beta-HfNBr in R-3m; DD-r2SCANH+SOC; computed bandgap 3.30 eV
YLu<sub>2</sub>F<sub>3</sub>Br<sub>6</sub> in C2/m, +0.5% uniaxial strain along [001]; r2SCAN+D3(BJ); strain energy 0.080 meV per atom; uniaxial stress (+ tensile, − compressive) 0.186 GPa
TiRh<sub>2</sub>In in Fm-3m; r²SCAN; density of states within about 0.2 eV of the Fermi energy 0.861 states/eV per atom; avg. Fermi velocity v<sub>F</sub> 2.700 10⁵ m/s
Sr<sub>2</sub>PtO<sub>4</sub> in Cmmm; GGA-PBEsol; computed direct band gap 1.046 eV
WSi3C4 in Amm2; GGA-PBEsol (remark: without LO-TO splitting); top zone-centre optical mode 799 1/cm
Rb<sub>2</sub>Ra<sub>2</sub>S<sub>3</sub> in C2/m; r²SCAN; conduction-band effective mass 0.43 mₑ
Zr<sub>2</sub>GaC in R3m; PET-MAD-S 1.6 (machine-learned potential); second-order elastic constant C<sub>44</sub> 69.76 GPa; VRH Poisson's ratio 0.218; longitudinal sound speed in the polycrystalline material 6.005 km s⁻¹; isotropic aggregate V<sub>S</sub> 3.605 km s⁻¹; θ<sub>D</sub> from elastic constants 461.3 K
Ba<sub>2</sub>PbF<sub>6</sub> in Immm, +1.6% biaxial strain in the (010) plane; r²SCAN; strain energy 3.025 meV per atom; average in-plane stress (tensile positive) 1.587 GPa
Rb<sub>2</sub>NaInBr<sub>4</sub> in P2/m; GGA-PBEsol; volume per atom 35.2 A^3/atom
InAl2P2Sb in Imm2; GGA-PBEsol (remark: doubtful: the gap is so narrow that the bands may be inverted); reciprocal of the direction-averaged inverse hole effective mass 0.390 mₑ
CaScSe<sub>2</sub> in R-3m; HSE06; density of states within about 0.2 eV of the Fermi energy 0.388 states/eV per atom; avg. Fermi velocity v<sub>F</sub> 5.685 10⁵ m/s
YZrPtPd in F-43m; vdW-DF2; enthalpy of formation -0.95 eV per atom